{"compound": "monoclinic HfO2(-111) hydroxylated to 2.3 bridged and 2.3 terminal OH groups/nm²", "system": "C atom (bonded to 2 H, N and C; one of 8 alike) of intact adsorbed Hf(NEt2)4, coverage 0.57 × 10¹⁴ cm⁻²", "method": "r2SCAN ΔSCF on r2SCAN+rVV10 geometries", "remark": "not checked against measurements; at best metastable, as a reacted form is lower", "core-level C 1s binding-energy shift (relative to C bonded to 2 H, N and C in gaseous Hf(NEt2)4, a mean over 8 such atoms) [eV]": -0.45, "initial-state part of the C 1s shift (relative to C bonded to 2 H, N and C in gaseous Hf(NEt2)4, a mean over 8 such atoms) [eV]": 0.42, "final-state (screening) part of the C 1s shift (relative to C bonded to 2 H, N and C in gaseous Hf(NEt2)4, a mean over 8 such atoms) [eV]": -0.87}
{"compound": "normal spinel magnesium aluminate", "system": "Ba_Al, optimal growth conditions for doping, Ba at -5.34 eV and Al at -6.77 eV on a chemical-potential scale where the pure elements are 0", "method": "r2SCAN with HSE06 band edges", "remark": "not converged with the cell's size; not checked against measurements", "formation energy with Fermi level at valence band top (charge -1) [eV]": 9.35, "formation energy with Fermi level at valence band top (charge -2) [eV]": 17.28, "formation energy with Fermi level in mid gap [eV]": 5.76}
{"compound": "tantalum trialuminide", "space_group": "I4/mmm, #139", "system": "D0₂₂ structure, (001)[010] shear at a constant hydrostatic pressure of 8 GPa, other stresses relaxed, stress and strain measured from the pressurized state", "method": "DFT-r2SCAN", "remark": "past the first instability in r2SCAN", "strain enthalpy (at 24.5% shear strain) [meV/atom]": 306.6, "strain enthalpy (at 28% shear strain) [meV/atom]": 376.8, "strain enthalpy (at 31.5% shear strain) [meV/atom]": 444.3}
{"compound": "non-crystalline In-Zn oxide of metal composition In:Zn = 2:1", "system": "O atom (neighbours In at 2.14 Å (which has 5 O), In at 2.17 Å (6 O), In at 2.19 Å (5 O), In at 2.25 Å (5 O); 2.91 Å from the defect) at an O vacancy (charge +2; the missing O was bonded to 2 In and 2 Zn; nearest metals Zn at 2.0 Å, In at 2.2 Å, Zn at 2.3 Å, In at 2.4 Å and In at 3.6 Å)", "method": "LAK with a full core hole on r2SCAN geometries", "remark": "such values missed their lab check; a learned potential made the glass; includes a lasting rearrangement of the glass", "shift of the onset of the O K-edge absorption (relative to the same atom without the defect) [eV]": 0.00, "shift of the centroid of the O K-edge absorption (relative to the same atom without the defect) [eV]": -0.13}
{"compound": "MgF2(110)", "system": "reaction Mg(OH)* + F* → Mg vacancy + MgF(OH)(g) at a top Mg atom (originally bonded to 5 F), 1.58 nm² cell", "method": "r2SCAN+rVV10", "remark": "not checked against measurements", "desorption energy of the etch product [eV]": 6.29}
{"compound": "V_O with added H near the a-Hf0.5Zr0.5O2/a-SiO2 interface", "system": "0.3 Å into the a-Hf0.5Zr0.5O2 from interface 1", "method": "TASK", "remark": "one site in one model; includes a wider rearrangement of the stack; its depth differs with its charge; the same calculation in HSE06 missed its lab check", "transition level above valence band of amorphous Hf0.5Zr0.5O2 (+1/-1) [eV]": 3.56}
{"compound": "TaN(001)–amorphous Al2O3–TaN(001) junction with O added at an areal density of 4.8 nm⁻²", "system": "added F atom (bonded to 1 Al at 1.91 Å and 1 Ta at 2.21 Å with an angle of 173°; 2.1 Å into the amorphous Al2O3 from the electrode's outer plane) at F on O's site (2.1 Å into the amorphous Al2O3 from the electrode's outer plane) in a stack", "method": "r2SCAN ΔSCF", "remark": "atoms' shifts narrowly missed their lab check; one small model of the interface; the stack has a lower, rebuilt form; the oxide's binding energies are probably too high", "core-level F 1s binding energy (from the Fermi level, calibrated to one measured line) [eV]": 686.34}
{"compound": "non-crystalline Ga-Zn oxide of metal composition Ga:Zn = 5:1", "system": "Ga atom (bonded to 4 O; 3.30 Å from the defect) at an O vacancy holding two H (charge +2; as one H on metal and a hydroxyl; the missing O was bonded to 2 Ga and 1 Zn; nearest metals Ga at 1.8 Å, Ga at 2.1 Å, Zn at 2.5 Å, Ga at 2.9 Å and Ga at 3.1 Å)", "method": "DFT-r2SCAN", "remark": "such values missed their lab check; a learned potential made the glass; the sign means little, as η is near 1", "quadrupole coupling C_Q of ⁷¹Ga [MHz]": 19.8, "field-gradient asymmetry η": 0.92}
{"compound": "MgZnO2 (Pmc21) with Ga on 3.12% of the Mg sites (6.6×10²⁰ cm⁻³)", "system": "ordered alloy, periodic array of neutral dopants, at the undoped r2SCAN lattice, no spin-orbit coupling", "method": "LAK on r2SCAN geometries", "remark": "not checked against measurements", "Fermi level above the conduction band edge (undoped host with as many electrons in rigid bands) [eV]": 0.740, "density of states at the Fermi level (undoped host with as many electrons in rigid bands) [per eV per cm³]": 1.6e+21}
{"compound": "bare TiN(100) + 8.4 O/nm²", "system": "recoil ejection of TiO from the surface, E_kick = 13.85 eV away from the surface along its normal, on TiO as a whole incl. bridging ligands, single run, 5 Ti-N and 1 O-Ti anchoring bonds, Ti 1.80 Å below the topmost atom, 0.71 nm² cell, 0 K", "method": "r2SCAN molecular dynamics", "rise of the TiO (at 83.65 fs) [Å]": 3.51, "rise of the TiO (at 104.53 fs) [Å]": 4.07, "rise of the TiO (at 124.18 fs) [Å]": 4.50, "rise of the TiO (at 152.25 fs) [Å]": 5.02, "rise of the TiO (at 183.1 fs) [Å]": 5.52}
{"compound": "interstitial fluorine in amorphous InGaZnO4 quenched at 3 K/ps", "system": "mean value over the sites", "method": "DD-PBE0 + transition-state theory with r2SCAN prefactors", "remark": "a learned potential made the glass; not checked against measurements; a lower hop is often missed; one hop doesn't show how mobile it is", "log10 of the lowest-barrier hop's rate per second (charge -1, F moves to another place, at 100 °C)": -0.1, "log10 of the lowest-barrier hop's rate per second (charge -1, F moves to another place, at 250 °C)": 3.7, "log10 of the lowest-barrier hop's rate per second (charge -1, F moves to another place, at 400 °C)": 5.7}
{"compound": "amorphous-phase Ga2O3", "system": "Ga atom (bonded to 5 O; 3.08 Å from the defect) at interstitial H (charge -1; as H on metal; nearest metals Ga at 1.6 Å, Ga at 2.3 Å, Ga at 3.0 Å, Ga at 3.1 Å and Ga at 3.2 Å)", "method": "LAK on r2SCAN geometries", "remark": "such values missed their lab check; a learned potential made the glass; usually not the lowest form at this charge", "quadrupole coupling C_Q of ⁷¹Ga [MHz]": 18.5}
{"compound": "alpha-quartz SiO2", "space_group": "P3221", "system": "C on O's site next to interstitial Cu, net spin 2 μB at charge +1 and 1 μB at charge 0", "method": "DFT-r2SCAN", "remark": "the spin is unsure; such values missed their lab check", "relaxation energy (charge +1, from the geometry of charge 0) [eV]": 1.04, "relaxation energy (charge 0, from the geometry of charge +1) [eV]": 1.35}
{"compound": "3C-silicon carbide", "space_group": "F-43m, #216", "system": "B_Si–P_Si, 3C polytype, charge 0, Cs symmetry, local vibrational mode: the highest of 4, mostly of atoms other than the defect's P and B, in a phonon gap", "method": "PBEsol at r2SCAN's lattice", "remark": "its lab check passed, but had no case like this", "harmonic wavenumber [cm-1]": 712}
{"compound": "the gas-phase ligand exchange Si(CH3)3(N(CH3)2) + SiCl(CH3)3 → SiCl(CH3)2(N(CH3)2) + Si(CH3)4", "method": "ωB97M-V//ωB97X-D3(BJ)", "remark": "not checked against measurements", "transition-state enthalpy at 298 K (relative to the separated reactants, singlet path, step 1 of 2) [kJ/mol]": 213.9}
{"compound": "rock salt magnesium oxide", "system": "Co_Mg, charge +1, atom: O with 1 Co at 1.99 Å and 5 Mg at 2.10 to 2.25 Å, 2.0 Å from the defect", "method": "HSE06 ΔSCF on r2SCAN geometries", "remark": "such values missed their lab check; the ground state's spin is unsure", "core-level O 1s binding-energy shift (relative to the perfect crystal) [eV]": 0.69}
{"compound": "pristine monoclinic WO3(001)", "system": "etch step SF4(g) → F (on 1 W) + SF3 (on 1 O) (SF4 breaking its S-F bond), 1.08 nm² supercell", "method": "r2SCAN+rVV10", "F-S distance at the transition state (a bond that the reaction breaks) [Å]": 2.11, "lower bound on the transition state's imaginary frequency [cm-1]": 236}
{"compound": "gas-phase dissociation Nb(SiMe3)F4 → NbF4 + SiMe3", "method": "ωB97M-V//ωB97X-D3(BJ)", "remark": "not checked against measurements", "bond dissociation energy at 0 K [eV]": 2.04}
{"compound": "Ga-vacancy defect near the interface of a pseudomorphically strained Al0.25Ga0.75N epilayer on GaN(0001)", "system": "1.6 Å into Al0.25Ga0.75N from interface 1, Ga-face (0001) GaN against Al0.25Ga0.75N, site bonded to 4 N", "method": "DFT-HSE06", "remark": "one site in one model", "net spin moment (charge state -3) [μB]": 0.00, "shortest distance across the vacancy, N-N (charge state -3) [Å]": 3.50}
{"compound": "interstitial O near the interface of amorphous HfO2 on amorphous InGa3Zn2O8", "system": "1.1 Å into the amorphous InGa3Zn2O8 from interface 1, bonded to 1 Hf + 1 O at charge +2, bonded to 1 Ga + 1 Hf + 1 In at charge -2, Fermi level at the VBM of amorphous InGa3Zn2O8, against O2 molecules", "method": "DFT-r2SCAN", "remark": "one site in one model; not checked against measurements", "formation energy (charge +1) [eV]": 0.21, "formation energy (charge 0) [eV]": 0.84}
{"compound": "regular Si-Si bond near the SiO2/Si0.75Ge0.25(001) interface with Si0.75Ge0.25 strained to Si", "system": "1.6 Å into the Si0.75Ge0.25 from interface 1, total charge 0, reaction: Si-Si + H2S → Si-SH + H-Si", "method": "DFT-r2SCAN", "remark": "one path at one site in one model; an end point may not be fully relaxed; more than one step, with one saddle converged; the reactants have a lower arrangement; not checked against measurements", "forward barrier [eV]": 2.03}
{"compound": "initially bare α-Al2O3(1-102), after replacing 8.2 O per nm² by 2 F each", "system": "reaction O(surface) + F2(g) → 2 F(surface) + 1/2 O2(g), 1.22 nm² cell", "method": "HSE06//r2SCAN+rVV10", "remark": "not checked against measurements; a rebuilt layer, which a real surface needn't reach", "mean reaction energy (from zero up to this coverage) [eV]": -5.19}
{"compound": "reaction Rh(EtCp)(chd)* → Rh(EtCp)* + chd* on Rh(211) precovered with 1.1 (EtCp) per nm²", "system": "1.78 nm² cell, chd: 1,3-cyclohexadiene", "method": "r2SCAN+rVV10//rev-vdW-DF2", "remark": "the same calculation in rev-vdW-DF2 missed its lab check on clean surfaces' barriers; an adsorbate's ring lies on the surface, and has nearly left its metal; DFT didn't follow the whole path; the slab's lower magnetic state isn't used", "activation barrier from the adsorbed reactant [eV]": 0.27}
{"compound": "vitreous Zn2SiO4", "system": "reaction Zn-O + CH3OH → Zn-OCH3 + H-O of one molecule with one Zn-O bond, a single bond of length 1.94 Å selected for low TS energy, target Zn bound to 4 O, departing O bound to 1 Si plus 2 Zn at 91° and 164° from the bond", "method": "r2SCAN+rVV10", "remark": "a learned potential made the glass; other bonds change too; counted from a lower form of the glass", "zero-point correction to the energy of the molecule beside the bond before it reacts (relative to the free gas and the empty glass) [eV]": 0.11}